{"compound": "NiCoFeF₆ (nickel cobalt iron fluoride)", "space_group": "P4₂nm", "system": "at a temperature of 300 K", "method": "r2SCAN+U", "third-order force as a percentage of the second-order force for classical thermal displacements": 22, "four-phonon percentage of the total scattering rate of heat-carrying phonons": 11, "100 × κC/(κP + κC)": 7}